formula, symmetry, case, theory, ionization energy [eV]
Rb2NiAs2, Cmcm, "(010) surface, no spin", DFT-r2SCAN, 1.2
ZrMgAg₂O₄, P2/m, (111̄) surface, DFT-r2SCAN, 5.4
SnNa₄Te₄, P4̄2₁c, (110) surface, DFT-r2SCAN, 4.8
NiLiOF, Pmmn, (001) surface, r2SCAN+U, 5.0
NbRuSrBaO₆, P6₃/mmc, (112̄0) surface, DFT-r2SCAN, 4.3
NaAlH4, I41/a, (001) surface, DFT-r2SCAN, 6.8
magnesite (MgCO₃), R3̄c, (101̄4) surface, DFT-r2SCAN, 7.1
MgCs₂Te₂, P4̄m2, (001) surface, r2SCAN+rVV10, 2.3
HfPa₂O₇, R3̄m, (011̄2) surface, DFT-r2SCAN, 7.2
Li₅PS₄Cl₂, Amm2, (010) surface, DFT-r2SCAN, 6.5
SnGeS₃, P2₁/c, (100) surface, r2SCAN+rVV10, 5.7
BaSO₄, P4/nmm, (211) surface, r2SCAN+rVV10, 6.7